Calculated properties

r2SCAN + dilute-defect thermodynamics gives monoclinic intermetallic AuAl (space group No. 11) (Al-rich by 0.2 at.%, β = 92°) (remark: this method missed its lab check on diffusion in compounds; a lower path may exist) an effective activation energy at 300 °C of diffusion by the Au vacancy, formation plus migration (across (001)) of 1.65 eV, an effective activation energy at 300 °C of diffusion by the Al antisite-vacancy pair, formation plus migration (across (001)) of 1.51 eV, an effective activation energy at 300 °C of diffusion by the Au antisite-vacancy pair, formation plus migration (across (001)) of 4.10 eV, an effective activation energy at 300 °C of diffusion by the divacancy, formation plus migration (across (001)) of 2.24 eV and an effective activation energy at 300 °C of diffusion by the Al interstitial, formation plus migration (across (001)) of 2.29 eV.